Mg5CaAs4 [P-3m1] by SG4 → electron effective mass 0.34 m0
AlLiKCsH6 [F-43m] by r²SCAN → electron effective mass 0.46 m0
AsNbO4 [P-1], freestanding sheet, 2 layers by r²SCAN+D3(BJ) → electron effective mass 4.04 m0
Sr2Ca2SnPb3Te8 [C2/m] by r²SCAN → electron effective mass 0.22 m0
GaAlTeSe4 [I-4] by PBEsol+D3(BJ) → electron effective mass 0.20 m0
AuSr2N [R-3m] by vdW-DF2 → electron effective mass 0.16 m0
Sn3SiO8 [P3m1] by HSE06 → electron effective mass 0.40 m0
CaBiTeSeBr [C2/m] by PBEsol → electron effective mass 0.23 m0